Crystal; Symmetry; Theory; Result
hexagonal HfTa₂AlB₄ (hafnium tantalum aluminum boride); P6₃/mmc, hexagonal; DFT-r2SCAN; "density 11.05 g/cm³; formation energy ΔEcp relative to the most competing phases 62 meV per atom; cohesive energy 7.12 eV atom⁻¹; N(EF) 0.26 per eV per atom"
tetragonal LiLaPd₆B (lithium lanthanum palladium boride); P4₂/mmc, tetragonal; DFT-r2SCAN; "density 9.36 g/cm³; formation energy ΔEcp relative to the most competing phases -47 meV per atom; cohesive energy 4.66 eV atom⁻¹; N(EF) 0.23 per eV per atom"
tetragonal Pd₁₀InGaAs₂ (palladium indium gallium arsenide); P4/mmm, tetragonal; DFT-r2SCAN; "density 10.51 g/cm³; formation energy ΔEcp relative to the most competing phases 1 meV per atom; cohesive energy 4.23 eV atom⁻¹; N(EF) 0.14 per eV per atom"
tetragonal FeCo₄Al₃ intermetallic; P4/mmm, tetragonal; DFT-r2SCAN; "density 6.79 g/cm³; formation energy ΔEcp relative to the most competing phases 21 meV per atom; cohesive energy 4.74 eV atom⁻¹; N(EF) 0.23 per eV per atom"
tetragonal NbIrPt₆B (niobium iridium platinum boride); P4/mcc, tetragonal; r2SCAN+rVV10; "density 18.36 g/cm³; formation energy ΔEcp relative to the most competing phases 280 meV per atom; cohesive energy 6.55 eV atom⁻¹; N(EF) 0.77 per eV per atom"
LaCu2O4; C2/c; r2SCAN+U+rVV10; "density 6.56 g/cm³; formation energy ΔEcp relative to the most competing phases -9 meV per atom"
tetragonal ZnMoS₄ (zinc molybdenum sulfide); I-4, tetragonal; vdW-DF3-opt2; "density 3.45 g/cm³; formation energy ΔEcp relative to the most competing phases 331 meV per atom"
rhombohedral NaSnP (sodium tin phosphide); R-3m, rhombohedral; r2SCAN+rVV10; "density 4.05 g/cm³; formation energy ΔEcp relative to the most competing phases 125 meV per atom; cohesive energy 2.98 eV atom⁻¹"
monoclinic Rh₂IrS₄ (rhodium iridium sulfide); C2/m, monoclinic; r2SCAN+rVV10; "density 7.78 g/cm³; formation energy ΔEcp relative to the most competing phases 153 meV per atom; cohesive energy 4.95 eV atom⁻¹; N(EF) 0.47 per eV per atom"
2H delafossite CuCoO₂; -; DFT-r2SCAN; "density 6.56 g/cm³; formation energy ΔEcp relative to the most competing phases -57 meV per atom; cohesive energy 4.69 eV atom⁻¹"
monoclinic Pt₂ZnAl intermetallic; P2₁, monoclinic; r2SCAN+rVV10; "density 13.91 g/cm³; formation energy ΔEcp relative to the most competing phases 69 meV per atom; cohesive energy 5.22 eV atom⁻¹; N(EF) 0.33 per eV per atom"
Sr3(AsO4)2; R-3m; DFT-r2SCAN; "density 4.96 g/cm³; cohesive energy 5.12 eV atom⁻¹"
tetragonal Ba₄CaGe₂Bi; I4/mcm, tetragonal; DFT-r2SCAN; "density 5.10 g/cm³; formation energy ΔEcp relative to the most competing phases 55 meV per atom; cohesive energy 3.34 eV atom⁻¹; N(EF) 0.21 per eV per atom"
tetragonal Hf₃GeSi₂O₁₂; I4₁/a, tetragonal; DFT-r2SCAN; "density 7.96 g/cm³; cohesive energy 6.88 eV atom⁻¹"
wolframite-type GaTaO₄; -; DFT-r2SCAN; "density 8.22 g/cm³; formation energy ΔEcp relative to the most competing phases -15 meV per atom; cohesive energy 6.38 eV atom⁻¹"
monoclinic CsSc₃Te₅ (cesium scandium telluride); P2₁/m, monoclinic; r2SCAN+rVV10; "density 5.09 g/cm³; cohesive energy 4.37 eV atom⁻¹"
Cs2BeSiTe4; C2; r2SCAN+rVV10; "density 4.50 g/cm³; formation energy ΔEcp relative to the most competing phases 0 meV per atom; cohesive energy 3.28 eV atom⁻¹"
cubic La₄Ir₃ intermetallic; I-43d, cubic; r2SCAN+rVV10; "density 10.56 g/cm³; formation energy ΔEcp relative to the most competing phases -3 meV per atom; cohesive energy 6.39 eV atom⁻¹; N(EF) 0.66 per eV per atom"
CsCd2AsTe; P4/mmm; r2SCAN+rVV10; "density 5.81 g/cm³; cohesive energy 2.45 eV atom⁻¹"
Sc9Al; Amm2; DFT-r2SCAN; "density 3.00 g/cm³; formation energy ΔEcp relative to the most competing phases 61 meV per atom; cohesive energy 4.04 eV atom⁻¹; N(EF) 0.94 per eV per atom"
tetragonal CaSnSe₂ (calcium tin selenide); P4/mmm, tetragonal; r2SCAN+rVV10; "density 4.98 g/cm³; formation energy ΔEcp relative to the most competing phases 24 meV per atom; cohesive energy 4.15 eV atom⁻¹; N(EF) 0.00 per eV per atom"
monoclinic AlSi₂₉C₂₉N; Cm, monoclinic; DFT-r2SCAN; "density 3.23 g/cm³; formation energy ΔEcp relative to the most competing phases 14 meV per atom"
monoclinic Bi₇MoO₈(NO₃)₈; Cm, monoclinic; r2SCAN+rVV10; "density 5.92 g/cm³; cohesive energy 3.95 eV atom⁻¹"
hexagonal NaLa₂Lu₃ intermetallic; P-6m2, hexagonal; DFT-r2SCAN; "density 6.88 g/cm³; cohesive energy 3.60 eV atom⁻¹; N(EF) 0.716 per eV per atom"